{"compound": "BaFe2SnO6", "space_group": "P4/mmm", "method": "PW91", "density of states within about 0.2 eV of the Fermi energy [states/eV per atom]": 0.393, "DOS spin polarization near EF [%]": 9.10, "maximum local spin moment [μ_B]": 2.832}
{"compound": "hexagonal Co2GePd2Si", "space_group": "No. 187", "method": "BLYP", "remark": "not the ground state", "density of states within about 0.2 eV of the Fermi energy [states/eV per atom]": 0.765, "DOS spin polarization near EF [%]": -26.39, "maximum local spin moment [μ_B]": 0.780}
{"compound": "Zr2Si", "space_group": "I4/mcm", "system": "+3% biaxial strain in the (001) plane", "method": "LDA", "density of states within about 0.2 eV of the Fermi energy [states/eV per atom]": 0.475}
{"compound": "rhombohedral intermetallic Pd3In3Sn2", "space_group": "No. 160", "method": "GGA-PBE", "density of states within about 0.2 eV of the Fermi energy [states/eV per atom]": 0.395}
{"compound": "HfNbSe4 (hafnium niobium selenide)", "system": "2D sheet", "method": "PBEsol+SOC", "remark": "doubtful", "density of states within about 0.2 eV of the Fermi energy [states/eV per atom]": 0.428}
{"compound": "tetragonal OSb2Te2", "space_group": "No. 129", "method": "LDA", "remark": "doubtful", "density of states within about 0.2 eV of the Fermi energy [states/eV per atom]": 0.061}
{"compound": "Hf3WC4", "space_group": "Pm-3m", "method": "LAK", "density of states within about 0.2 eV of the Fermi energy [states/eV per atom]": 0.258}
{"compound": "Ti3Fe3Sn2", "space_group": "P-6m2", "system": "on the lattice of Mn3Fe3Sn2", "method": "GGA-PBEsol", "density of states within about 0.2 eV of the Fermi energy [states/eV per atom]": 1.183, "DOS spin polarization near EF [%]": -8.90, "maximum local spin moment [μ_B]": 1.201}
{"compound": "NbSbBr", "space_group": "P3m1", "system": "-1% biaxial strain in the (0001) plane", "method": "WC", "density of states within about 0.2 eV of the Fermi energy [states/eV per atom]": 0.596, "mean Fermi speed [10⁵ m/s]": 3.915}
{"compound": "Ni2Cu3", "space_group": "C2/m", "system": "+2% biaxial strain in the (001) plane", "method": "revPBE", "remark": "doubtful", "density of states within about 0.2 eV of the Fermi energy [states/eV per atom]": 0.776}
{"compound": "tetragonal Ca2ZrRuO6 (calcium zirconium ruthenium oxide)", "space_group": "No. 123", "method": "GGA-PBEsol", "remark": "not the ground state", "density of states within about 0.2 eV of the Fermi energy [states/eV per atom]": 0.427, "DOS spin polarization near EF [%]": 5.71}
{"compound": "monoclinic As2Cl2MoTa", "space_group": "No. 8", "system": "-2.4% uniaxial strain parallel to [001]", "method": "PBE+D3(BJ)", "density of states within about 0.2 eV of the Fermi energy [states/eV per atom]": 0.492, "strain energy Es [meV/atom]": 6.202, "stress along the uniaxial loading direction (positive for tension) [GPa]": -4.193}
{"compound": "ZrTaNbN3", "space_group": "Imm2", "system": "-0.5% uniaxial strain along [100]", "method": "GGA-PBE", "density of states within about 0.2 eV of the Fermi energy [states/eV per atom]": 0.378, "strain energy Es [meV/atom]": 0.303, "stress along the uniaxial loading direction (positive for tension) [GPa]": -1.778}
{"compound": "monoclinic Ni3Sn3Sb (nickel tin antimonide)", "space_group": "No. 8", "system": "biaxially strained by +0.5% in the (100) plane", "method": "vdW-DF-C09", "density of states within about 0.2 eV of the Fermi energy [states/eV per atom]": 0.442, "strain energy Es [meV/atom]": 0.503, "mean biaxial stress (tension positive) [GPa]": 0.865}
{"compound": "hcp Sn", "space_group": "P63/mmc", "system": "at 1.5 GPa", "method": "r²SCAN", "density of states within about 0.2 eV of the Fermi energy [states/eV per atom]": 0.477}
{"compound": "tetragonal TaVS5 (tantalum vanadium sulfide)", "space_group": "No. 107", "system": "at 4 gigapascals", "method": "GGA-PBEsol", "density of states within about 0.2 eV of the Fermi energy [states/eV per atom]": 0.527}